compound; theory; valence offset (film less substrate) [eV]; conduction offset (film less substrate) [eV]
Fm-3m KF(100) on F-43m BeSe(100), fit 2; r²SCAN+rVV10 with HSE06 band edges; -5.27; -0.207
orthorhombic barium disilicate (100)/cubic aluminum phosphide (111)A; r²SCAN+rVV10 with HSE06 band edges; -3.66; 0.757
trigonal magnesium bromide (0001)/orthorhombic silicon disulfide (110); r²SCAN+rVV10 with HSE06 band edges; -1.03; 0.552
P-3m1 SnS2(0001) on P21/m V2O5(001); r²SCAN+rVV10 with HSE06 band edges; 2.04; 1.49